Calculated properties

We ran HSE06 on an orthorhombic SrY2O4(130) slab (Cmcm) (SrO termination above 2 O, from the bulk band edges) and found that its electron affinity is 0.61 eV. When the (001) surface of CaP4 (P21/c) (ending in half a plane of P over Ca, from the bulk band edges) is calculated with HSE06, the electron affinity is 2.85 eV. When the (101) surface of CuAlTeO6 (P42nm) (ending in O over Al, from the bulk band edges) is calculated with r²SCAN, the electron affinity is 6.38 eV. When a tetragonal Cu2MgSnTe4(110) slab (I-4) (Te termination above CuMg, from the bulk band edges) is calculated with r2SCAN+rVV10, the electron affinity is 5.04 eV. When a triclinic FeSnF6(110) slab (P-1) (F termination above 2 F, from the bulk band edges) is calculated with r2SCAN+U, the electron affinity is 5.17 eV. We ran HSE06 on the (110) surface of Cu6Fe2SnS8 (P-4m2) (ending in half a plane of Cu over 2 S, from the bulk band edges) and found that its electron affinity is 4.83 eV. When the (01-15) surface of delafossite CuScO2 (R-3m) (ending in half a plane of ScO2 over Cu, from the bulk band edges) is calculated with HSE06, the electron affinity is 2.41 eV. When the (10-10) surface of Mn3Nb6O11 (P-3m1) (ending in half a plane of O over MnO, from the bulk band edges) is calculated with r2SCAN+U, the electron affinity is 3.46 eV. When the (110) surface of LaNb3O9 (C2/m) (ending in 2 O (out of NbO2) over O, Nb (out of NbO2), LaO, NbO2, O, NbO2, LaO, NbO2, O, NbO2 and O, from the bulk band edges) is calculated with r²SCAN, the electron affinity is 4.63 eV. We ran HSE06 on the (011) face of liberite (Li2BeSiO4) (a half layer of Li termination above O, from the bulk band edges) and found that its electron affinity is 0.44 eV. When a triclinic C14H14CoN2O8(001) slab (P-1) (a half layer of O termination above H and Co, from the bulk band edges) is calculated with r2SCAN+rVV10, the electron affinity is 3.63 eV. We ran HSE06 on the (10-14) surface of CsMgH3 (R-3m) (ending in half a plane of Mg2H2 over 2 H, from the bulk band edges) and found that its electron affinity is 1.71 eV. When a monoclinic Ta2MoO6(100) slab (C2/m) (Mo termination above O, from the bulk band edges) is calculated with HSE06, the electron affinity is 3.49 eV. We ran HSE06 on the (20-1) surface of SrTi(PO4)2 (C2/c) (ending in half a plane of SrO2 over 2 O, from the bulk band edges) and found that its electron affinity is 4.39 eV. We ran HSE06 on a θ-Al2O3(20-1) slab (C2/m) (Al termination above O, from the bulk band edges) and found that its electron affinity is 2.55 eV. As measured, Al2O3 (amorphous) has an electron affinity of 3 eV. We ran r²SCAN on the (110) surface of MnP4 (Cc) (ending in half a plane of P over P and MnP, from the bulk band edges) and found that its electron affinity is 4.32 eV.